Simulation summary

corundum (alumina), Ge_Al-Zr_Al associate, in its lowest form at each charge | DD-r2SCAN (remark: not checked against measurements) | lowest principal value of the elastic dipole (positive if it expands the crystal) (charge -2, Fermi level at the valence band top) 17.4 eV | middle principal value of the elastic dipole (positive if it expands the crystal) (charge -2, Fermi level at the valence band top) 65.9 eV | highest principal value of the elastic dipole (positive if it expands the crystal) (charge -2, Fermi level at the valence band top) 65.9 eV
amorphous indium gallium zinc oxide with an atomic ratio of In:Ga:Zn = 2:3:1, In atom (bonded to 5 O; 2.91 Å from the defect) at interstitial H (charge -1; as a hydroxyl; nearest metals Ga at 2.3 Å, Zn at 2.5 Å, Zn at 2.8 Å, Ga at 2.9 Å and In at 2.9 Å) | r2SCAN meta-GGA (remark: such values missed their lab check, which had only other elements; a learned potential made the glass; it may ionize in a larger cell; metals trap two of the electrons, and in HSE06 such forms are almost never as stable as charge +1) | quadrupole coupling C_Q of ¹¹⁵In 129 MHz | field-gradient asymmetry η 0.18
monoclinic HfO2 (space group P21/c), Sn on Hf's site next to interstitial Li, in its lowest form at each charge | HSE06 hybrid DFT (remark: not checked against measurements) | relaxation volume (charge +1, Fermi level at the valence band top) 3.7 Å³ | relaxation volume (charge +1, Fermi level at the conduction band bottom) 3.7 Å³ | slope of the formation energy with tensile biaxial strain in the (001) plane (charge +1, Fermi level at the valence band top) 15 meV/% | slope of the formation energy with tensile strain under uniaxial stress along [100] (charge +1, Fermi level at the valence band top) -3 meV/%
MoP (space group P-6m2), Sn migration by the vacancy mechanism, on P's site, paired with a vacancy of P | PBEsol on r2SCAN geometries (remark: not checked against measurements) | solute-vacancy binding energy (positive if they attract) 0.08 eV
P-4m2 phase of Si3Ge with aluminum substituted for 0.521% of its silicon atoms (1.9×10²⁰ dopants per cm³), ordered alloy, periodic array of neutral dopants, site beside 2 Si and 2 Ge, at the undoped r2SCAN lattice, site symmetry mm2, no spin-orbit coupling | LAK on r2SCAN geometries (remark: the same calculation in HSE06 missed its lab check; another form is close in energy, and other methods may prefer it) | theoretical change in the band gap (undoped host with as many holes in jellium) 0.004 eV | optical effective mass (undoped host with as many holes in jellium) 0.329 m_e | unscreened plasma energy (undoped host with as many holes in jellium) 0.889 eV
splitting of adsorbed CH2 into adsorbed CH and one hydrogen adatom on Si-terminated TaSi2(10-12) with silicon predeposited at an areal density of 15.7 atoms/nm², 1.53 nm² cell | r2SCAN+rVV10//rev-vdW-DF2 (remark: the same calculation in rev-vdW-DF2 missed its lab check on clean surfaces' barriers; the layer has a lower arrangement that the search missed; the barrier may be too high, as the path starts above the reactants' lowest state; the surface itself rearranges; the layer is metastable; only an estimate, as no saddle converged) | activation barrier from the adsorbed reactant 1.87 eV | energy of the transition state less that on the clean surface, both relative to the gas 0.49 eV
GeSe2 (amorphous), reaction Ge-Se + HCl → Ge-Cl + H-Se of one molecule with one Ge-Se bond, at one 2.4 Å bond picked for a low product, with the attacked Ge bonded to 4 Se, and the leaving Se to 2 Ge at an angle of 79° to the bond | r2SCAN on r2SCAN+rVV10 geometries (remark: barely checked against measurements; a learned potential made the glass; probably about 0.2 eV too low, to judge by coupled cluster on molecules; the highest of 3 saddles) | transition-state energy (relative to the free gas and the empty glass) 0.69 eV | activation barrier (from the molecule's lowest state beside the bond) 0.87 eV
individual C atom on an uncovered NiAl(110) substrate | r2SCAN+rVV10 | distance to the nearest Ni atom (at its lowest site) 1.81 Å | height above the clean surface's outermost atom (at its lowest site) 0.32 Å | Bader charge (at its lowest site) -1.98 e | magnitude of its Hirshfeld spin moment (at its lowest site) 0.00 μB
vanadium (space group Im-3m), B bound to a monovacancy, vacancies in equilibrium, under 1 bar each of B2H6 and H2, if no compound forms | RPBE on rescaled r2SCAN geometries (remark: not checked against measurements; run without spin, though r2SCAN would give the crystal moments; beyond the dilute limit, so only a formal value) | log10 of the solubility in B atoms per host atom (100 °C) 0.8 | log10 of the solubility in B atoms per host atom (400 °C) 3.1 | log10 of the solubility in B atoms per host atom (800 °C) 4.3
ruthenium monosilicide (space group Pm-3m), in hydrostatic tension | r2SCAN meta-GGA | volume change (at 0.8% mean linear strain) 2.4 % | volume change (at 2% mean linear strain) 6.1 % | volume change (at 4% mean linear strain) 12.5 %
short-circuited TiN(111)/Al0.67Sc0.33N(0001)/TiN(111) capacitor with a wurtzite film and Ti-terminated electrodes, 8 cation planes thick, ordered alloy with zigzag chains of the rarer cation, rock-salt TiN strained to fit the film, abrupt single-domain model, with Hf in place of all the outermost cations at its top interface | PBEsol with a finer k-mesh on r2SCAN+rVV10 geometries (remark: not checked against measurements; the electrode is strained by up to 5.6%) | energy difference between the polarities (polarized up minus down) -0.76 J/m²
amorphous hydrogenated silicon carbide (a-SiC:H) containing 42 at.% hydrogen (Si40C44H60 model), reaction Si-CH3 + CH3OH → Si-OCH3 + CH4 of one molecule with one Si-CH3 bond, at one 1.87 Å bond picked for a low transition state, with the attacked Si bonded to 1 H and 3 C, and the leaving C to 3 H and 1 Si at angles of 107°, 112° and 114° to the bond | r2SCAN+rVV10 (remark: the glass is a bond-switching model) | zero-point correction to the energy of the molecule beside the bond before it reacts (relative to the free gas and the empty glass) 0.07 eV | zero-point correction to the transition-state energy (relative to the free gas and the empty glass) -0.07 eV | zero-point correction to the reaction energy (from the free gas and the empty glass, with the by-product removed to the gas) -0.02 eV
substitutional Ga on the Ti site in amorphous Ti35Al15N50, mean over sites | r2SCAN meta-GGA (remark: not checked against measurements; a learned potential made the glass; some hops don't start from their lowest state; only 1 site gave a value; sites were chosen for an easy hop of the host's atom) | binding energy to a neighbouring Ti vacancy (positive if they attract) 0.14 eV | activation energy of the vacancy hop relative to Ti's own (barrier difference less binding) -0.50 eV
surface-bound B atom on the Si-terminated NiSi2(111) slab, 2.0 B atoms/nm², most stable site | rev-vdW-DF2 (remark: this method missed its lab check on pure metals) | adsorption energy (B taken from gaseous BH3 minus 3/2 H2, negative if exothermic) 0.83 eV
zinc blende gallium arsenide (space group F-43m), point defect W_Ga, charge 0, spin 1/2, about D2d symmetry, nucleus: Ga with 4 As at 2.45 to 2.46 Å, 8.02 Å from the atom with the most spin, mean of 4 alike | DD-PBE0 on HSE06 geometries (remark: the ground state is unsure) | net spin on the atom (in its Voronoi cell) 0.002 electrons
SiH2I adsorbed on Si-terminated PtSi(011) (axes b < a < c) precovered with 15.8 Si per nm², 1.58 nm² cell | RPBE//rev-vdW-DF2 (remark: the same calculation in rev-vdW-DF2 missed its lab check on clean surfaces; the surface itself rearranges; the layer rearranges into a lower form than its reference; the search may have missed a lower arrangement of the layer) | formation energy (against SiH4(g), HI(g) and H2(g)) -1.09 eV | change in adsorption energy from the clean surface (positive if weaker) 0.14 eV
ordered Hf0.5Zr0.5O2 (space group Pc), point defect Rh_Hf, polar orthorhombic phase, Hf and Zr in alternate (001) planes, charge +1, spin 1, about C1 symmetry, nucleus: O with 1 Rh at 1.80 Å, 1 Hf at 2.48 Å and 1 Zr at 2.51 Å, 1.8 Å from the atom with the most spin | HSE06 hybrid DFT | principal ¹⁷O hyperfine value (smallest in size) 25.4 MHz | principal ¹⁷O hyperfine value (middle in size) -26.4 MHz | principal ¹⁷O hyperfine value (largest in size) -73.2 MHz | core-polarization part of the isotropic ¹⁷O hyperfine coupling 43.4 MHz
protolytic elimination of HCl from RhCl3 + PH3 to form Rh(PH2)Cl2 in the gas phase | ωB97X-D3(BJ) (remark: a ground state's spin is unsure) | activation entropy at 298 K and 1 bar (from separated reactants, triplet path) -142.6 J/(mol K) | zero-point contribution to the activation enthalpy (from separated reactants, triplet path) -1.0 kJ/mol
nickel monosilicide (space group Pnma), Pt_Ni–C_Ni pair (with C off-center), MnP type structure, 96-site supercell | PBEsol on rescaled r2SCAN geometries (remark: not checked against measurements; may include binding to the vacancy beside C; the interaction reaches far, so further shells and periodic images may matter; only an order of magnitude, with no vibrational entropy) | log10 of the equilibrium pairing constant (the pairs' concentration over the product of the lone atoms', all per host atom, in dilute solution at 100 °C) 3.7 | log10 of the equilibrium pairing constant (the pairs' concentration over the product of the lone atoms', all per host atom, in dilute solution at 400 °C) 2.3
ZnEt2 adsorbed on bare β-Si3N4(10-10), coverage 0.76 per nm², reacted: split into ZnC2H5 (on N) and C2H5 (on Si), 1 Zn-C bond opened | r2SCAN+rVV10 (remark: not checked against measurements; other products may be lower) | reactive adsorption energy from the gas (negative if exothermic) -5.16 eV
single Al adatom at a B-type step on Al(111) with Ge in every other edge site | r2SCAN+rVV10 (remark: this method missed its lab check on metal adatoms; the adatom is metastable, as it's lower once it enters or rearranges the surface; the added element's arrangement is assumed) | adsorption energy at the step's foot, from the free atom (negative if bound) -3.363 eV
o-Hf0.5Zr0.5O2 (Pca2₁, polar) with 1.56% of O sites vacant and uncompensated, (111) film at 0% biaxial strain, one quasi-random Hf16Zr16O63 cell, uniform polarization reversal with the polar and spacer layers swapping roles | r2SCAN+rVV10 | mean travel of the anions relative to the cations 0.578 Å | effective charge of an anion over its travel -1.99 e
shorted ZrO2-based FeCAP (Pca21 phase, (001) orientation) with WSi2(001) electrodes terminated by silicon, 8 cation planes thick, tetragonal WSi2 strained to fit the film, abrupt single-domain model, polarization counted from cubic fluorite, polarized from bottom to top, with one O moved from the film's outermost layer into the electrode at the bottom interface, one per 53 Å², neutral cell | LDA on r2SCAN+rVV10 geometries (remark: the same calculation in r2SCAN+rVV10 missed its lab check) | energy to move that O into the electrode 3.29 eV
reaction AlCl* + H* → Al* + HCl* on Al/Cu-terminated η2-CuAl(001) (axes b < c < a) | harmonic transition-state theory on RPBE//rev-vdW-DF2 | log10 of the forward rate constant in s⁻¹ (200 °C, per site at unit coverages) -3.1 | log10 of the forward rate constant in s⁻¹ (300 °C, per site at unit coverages) -0.2 | log10 of the forward rate constant in s⁻¹ (400 °C, per site at unit coverages) 1.8 | log10 of the backward rate constant in s⁻¹ (300 °C, per site at unit coverages) 11.8
gallium zinc oxide (amorphous, 1 Ga per 2 Zn), O atom (bonded to 1 Ga and 3 Zn; 3.08 Å from the defect) at an O vacancy holding one H (charge +1; as H on metal; the missing O was bonded to 4 Zn; nearest metals Zn at 1.7 Å, Zn at 2.0 Å, Zn at 2.2 Å, Zn at 2.7 Å and Zn at 3.2 Å) | LAK on r2SCAN geometries (remark: such values missed their lab check; a learned potential made the glass) | quadrupole coupling C_Q of ¹⁷O 1.74 MHz
hydroxylated bixbyite In2O3(111), with 3.4 bridging OH per nm², etch step *In + *OH + HF(g) + NH3(g) → *In-F + H2O(g) + NH3(g) (HF turning OH into H2O, with NH3 as the proton's relay), 1.78 nm² cell | r2SCAN+rVV10 (remark: the saddle covers only a later part of the step) | O-In distance at the transition state (a bond that the reaction breaks, longer of two) 3.51 Å
COH adsorbed on the Ir(100) surface | rev-vdW-DF2 | net Bader charge on the adsorbate -0.31 e | work function change on adsorption (one adsorbate per 1.19 nm²) -0.26 eV | highest harmonic wavenumber of the adsorbate 3559 cm-1
clean (100) surface of CoO, reaction Co* + 2 HCl(g) + PMe3(g) → Co vacancy holding 2 H + CoCl2(PMe3)(g) at a top Co atom (originally bonded to 5 O), 1.42 nm² cell | RPBE//r2SCAN+rVV10 (remark: not checked against measurements; a structure isn't fully relaxed; another spin state is close in energy) | overall reaction energy per atom removed -1.82 eV
amorphous SiO2 with 1.4 free OH per nm², reaction Si(acac)2* + Hacac(g) → Si(acac)3* + H* (on O) at a top Si atom (originally bonded to 4 O), 1.45 nm² cell | r2SCAN+rVV10 (remark: not checked against measurements; a state may be metastable; another Si also takes a fifth neighbour, which the equation doesn't show; crowded by its periodic images; one patch of a glass that a learned potential made; the site is in a strained three-membered ring; the surface is metastable, as it has a lower form) | reaction energy of the ligand's uptake -0.59 eV
titanium monosilicide (space group Pnma), randomly distributed O interstitials, 12.0 per 100 lattice sites | GGA-PBEsol (remark: a cell changed shape, which a film might not allow) | root-mean-square displacement of the atoms from their lattice sites 0.19 Å | largest principal strain against the perfect crystal at equal volume (in any cell, uncertain by up to 2 points) 5.3 % | mean number of Si neighbors of an interstitial 1 | mean number of Ti neighbors of an interstitial 3
tetragonal rutile tin dioxide, point defect N_O, net spin 1 μB at charge 0 and 0 μB at charge -1 | HSE06 + one-dimensional multiphonon theory (remark: other routes probably dominate; depends on where the coupling is taken; such values missed their lab check badly, and real capture can be far faster) | direct multiphonon capture cross-section at 300 K (electron capture at charge 0) 8.7e-21 cm² | direct multiphonon capture cross-section at 150 K (electron capture at charge 0) 2.9e-21 cm² | direct multiphonon capture cross-section at 450 K (electron capture at charge 0) 1.6e-20 cm² | direct multiphonon capture coefficient at 300 K (electron capture at charge 0) 2.1e-13 cm³/s | activation energy of the capture cross-section near 300 K (electron capture at charge 0) 0.04 eV
TiN(111) slab with a full monolayer of NH at the lattice sites of the next N layer, band of the antisymmetric Mo-O stretch of O bonded to Mo (one mode per cell) at the reacting site after the step N-H* + MoO2Cl2 → N-MoO2Cl* + HCl, 0.9 nm² cell | GGA-PBEsol (remark: not checked against measurements; an idealized termination; the product may have lower forms) | infrared intensity (per cell, field normal to the surface) 0.0 km/mol